formula	symmetry	system	functional	remark	result
RbBr$_2$I	P4/mmm, No. 123	-	DFT-LDA	doubtful	electron effective mass 0.15 m_0
SrAs2O6	P-31m	at 8 GPa	PET-OMat-S (machine-learned potential)	-	minimum optical phonon frequency ω$_{min}$ at the Γ point (imaginary modes negative) 140.9 1/cm